Calculated properties

Task: estimate the DFT (PBE) result for TiCoSi in Pnma.
Answer: ΔH<sub>f</sub> -0.82 eV/atom

Task: estimate the r2SCAN+rVV10 result for MgRbP in P6<sub>3</sub>/mmc, no. 194.
Answer: ρ<sub>calc</sub> 2.65 g/cm^3, formation energy ΔE<sub>cp</sub> relative to the most competing phases 160 meV atom⁻¹ and cohesive energy of the solid 2.70 eV/atom

Task: estimate the r2SCAN meta-GGA result for YScGe in I4/mmm.
Answer: volume 23.2 Å³/atom

Q: What does r2SCAN meta-GGA give for CrCsF<sub>3</sub> in P3<sub>1</sub>21, no. 152?
A: The ΔH<sub>f</sub> is -2.86 eV/atom.

Task: estimate the r2SCAN meta-GGA result for Fe2Co4BeAs in P4/mmm.
Answer: net magnetization 1.38 μB/atom

Task: estimate the r2SCAN meta-GGA result for Re<sub>3</sub>Nb<sub>3</sub>Rb<sub>2</sub>Te<sub>6</sub> in P-6, no. 174.
Answer: modulus of rigidity (G) 17 GPa and elastic modulus (E) 41 GPa

Task: estimate the r2SCAN+rVV10 result for Rb2MgTi5O12 in Imm2.
Answer: net magnetization 0.00 μB/atom

Q: What does HSE06 hybrid DFT give for WVBa<sub>2</sub>O<sub>6</sub> in Fm-3m, no. 225?
A: The volume is 13.3 Å³/atom.

Task: estimate the r2SCAN meta-GGA result for Zn<sub>2</sub>Co<sub>2</sub>Ca in I4/mmm, no. 139.
Answer: ρ<sub>calc</sub> 5.77 g/cm^3, cohesive energy of the solid 2.79 eV/atom and DOS at E<sub>F</sub> 0.387 per eV per atom

Task: estimate the r2SCAN+U result for Fe<sub>2</sub>SrO<sub>4</sub> in P2<sub>1</sub>/c, no. 14.
Answer: bulk modulus 82 GPa

Q: What does r2SCAN+U give for FeRbF<sub>5</sub> in P4/m, no. 83?
A: The calculated bandgap energy is 1.64 eV.

Q: What does r2SCAN meta-GGA give for CdNi<sub>4</sub>Zr in F-43m, no. 216?
A: The ρ<sub>calc</sub> is 9.13 g/cm^3, the formation energy ΔE<sub>cp</sub> relative to the most competing phases is -36 meV atom⁻¹, the cohesive energy of the solid is 4.57 eV/atom and the DOS at E<sub>F</sub> is 0.59 per eV per atom.

Q: What does r2SCAN meta-GGA give for CuSrBa<sub>3</sub>O<sub>5</sub> in Imm2, no. 44?
A: The highest magnetic moment on any atom is 0.43 μB, the magnetisation μ<sub>0M</sub> is 0.00 T and the energy of the lowest non-ferromagnetic order relative to the ferromagnetic state is -69 meV per magnetic atom.

Q: What does HSE06+D3 give for BiBO3 in R-3c?
A: The net magnetization is 0.00 μB/atom.

Task: estimate the r2SCAN meta-GGA result for HfMg<sub>2</sub>O<sub>4</sub> in Fd-3m, no. 227.
Answer: volume 11.4 Å³/atom

Q: What does r2SCAN meta-GGA give for RePb<sub>2</sub>CsO<sub>6</sub> in P2<sub>1</sub>/m, no. 11?
A: The net magnetization is 0.00 μB/atom.